Within optPBE-vdW, tetragonal MgCuAgSiSe4 (space group I-4) is found to have an onset of strong absorption (10 per μm) of 1.879 eV, a reflectance at 589 nm of 27.13 %, a refractive index at 589 nm of 3.027, an extinction coefficient at 589 nm of 0.631, a refractive index at 193 nm of 2.157 and an extinction coefficient at 193 nm of 2.025.